Calculated properties

surface-hydroxylated (0001) α-Al2O3 (areal density of bridging OH = 15.3 nm⁻²), W atom (bonded to O and 4 Cl, and to O of the surface) of intact adsorbed WOCl4, surface coverage 0.73 nm⁻²
functional: r2SCAN+rVV10
remark: a bond of the surface opens
r(W-O): 1.70 Å
shortest W–Cl bond length: 2.29 Å
longest W–Cl bond length: 2.46 Å
W–O(surf) bond length: 2.01 Å
z coordinate relative to the highest non-hydrogen atom of the slab without adsorbate: 2.7 Å

W(110)-(2×1)-O (θ = 1/2, 3-fold hollow sites), surface W atom (bonded to O and 10 W, and to Cl of the adsorbate; 1.2 Å below the adsorbate-free surface's top heavy atom; one of 2 alike) beside reacted SiMe3Cl (split into C3H9Si (on O) and Cl (on W)), surface coverage 0.88 nm⁻²
functional: r2SCAN+rVV10
remark: other products may be lower
r(W-O): 2.08 Å
smallest bond length d(W–W): 2.63 Å
length of the longest tungsten–tungsten bond: 3.24 Å
bond length between surface W and adsorbate Cl: 2.71 Å